Relaxed structures from a DFT study of the aqueous cleavage of the Si-N bond of Si(NH2)2(OH)-NHSiH3 (a cluster model of silicon nitride) by OH⁻; 2 further explicit waters

They can include metastable forms and fragments. Learned potentials proposed many of the starting structures.

The reactants' complex (14 H, 3 N, 4 O and 2 Si atoms, charge -1, singlet), relaxed in B3LYP-D4 in a continuum of water:
23
pbc="F F F"
N 2.053 0.264 0.125
Si 0.499 -0.321 -0.366
N 0.514 0.018 -2.087
O -0.83 0.315 0.265
N 0.501 -2.014 0.047
Si -0.791 -2.914 0.739
O -1.278 2.86 -0.033
O -0.995 0.482 2.879
O 0.508 2.852 -2.216
H 2.318 1.215 -0.126
H 2.371 0.056 1.069
H 1.295 -0.375 -2.614
H -0.348 -0.213 -2.583
H -1.1 1.865 0.1
H 1.331 -2.552 -0.201
H -1.116 -2.505 2.134
H -2.059 -2.803 -0.033
H -0.396 -4.348 0.771
H -0.929 3.286 0.764
H -0.922 0.393 1.874
H -1.087 -0.428 3.195
H -0.109 3.01 -1.467
H 0.566 1.859 -2.237

The products' complex (14 H, 3 N, 4 O and 2 Si atoms, charge -1, singlet), relaxed in B3LYP-D4 in a continuum of water:
23
pbc="F F F"
N 2.847 0.152 -1.685
Si 1.277 0.167 -0.949
N 0.244 0.848 -2.165
O 1.029 -1.47 -0.701
N -1.143 -1.887 1.066
Si -2.568 -1.126 0.434
O 1.058 0.991 0.409
O 0.494 0.03 2.743
O -0.458 3.112 0.452
H 3.578 -0.4 -1.239
H 3.235 1.045 -1.983
H -0.686 1.151 -1.885
H 0.198 0.398 -3.077
H 0.263 -1.678 -0.107
H -1.223 -2.875 1.315
H -3.716 -1.056 1.384
H -3.014 -1.889 -0.758
H -2.211 0.258 0.044
H -0.74 3.264 -0.461
H 0.749 0.384 1.822
H 1.314 -0.324 3.115
H 0.133 2.288 0.404
H -0.659 -1.383 1.821

An intermediate (14 H, 3 N, 4 O and 2 Si atoms, charge -1, singlet), relaxed in B3LYP-D4 in a continuum of water:
23
pbc="F F F"
N 0.345 -2.728 0.139
Si 0.017 -1.015 -0.017
N -1.631 -0.435 -0.385
O 0.319 -1.045 -1.794
N 1.268 0.214 0.191
Si 1.989 1.142 -1.051
O -0.313 -0.891 1.771
O -1.047 1.637 2.443
O -1.686 2.292 -0.275
H 0.739 -3.266 -0.627
H 0.58 -3.136 1.039
H -2.337 -0.63 0.323
H -1.995 -0.723 -1.292
H 1.142 -1.495 -2.029
H 1.437 0.54 1.14
H 2.856 0.372 -1.986
H 1.034 1.914 -1.899
H 2.873 2.154 -0.397
H -0.98 -1.524 2.069
H -1.256 2.01 1.562
H -0.783 0.701 2.236
H -1.638 1.283 -0.378
H -0.932 2.628 -0.782

An intermediate (14 H, 3 N, 4 O and 2 Si atoms, charge -1, singlet), relaxed in B3LYP-D4 in a continuum of water:
23
pbc="F F F"
N 0.67 1.106 1.099
Si 1.028 0.459 -0.468
N 1.387 -1.248 -0.673
O 0.682 1.374 -1.852
N -0.976 -0.046 -0.562
Si -2.111 1.256 -0.98
O 2.698 0.982 -0.479
O 0.591 -2.42 1.859
O -1.612 -0.981 1.94
H -0.1 0.751 1.662
H 1.43 1.438 1.685
H 2.336 -1.464 -0.972
H 0.739 -1.853 -1.174
H 1.444 1.893 -2.148
H -1.087 -0.802 -1.244
H -1.694 2.528 -0.358
H -2.205 1.383 -2.45
H -3.453 0.893 -0.454
H 3.216 0.684 0.282
H 0.982 -2.056 1.029
H -0.283 -1.912 1.931
H -1.253 -0.467 0.382
H -2.43 -1.497 1.942
